Computed values

OH-terminated α-cristobalite SiO2(101) with 4.9 single Si-OH groups per nm², loss peak (mostly the O-H stretch of weakly hydrogen-bonded OH bonded to Si; the lower in wavenumber of 2 such) in the infrared difference spectrum (after less before, reacting groups only, field normal to the surface, 20 cm-1 line width) of the step O-H* + GaMe3 → O-GaMe2* + CH4, cell covering 1.6 square nanometres by r2SCAN+rVV10 (remark: such values missed their lab check in r2SCAN+rVV10; the product may have lower forms) => harmonic wavenumber 3697 cm-1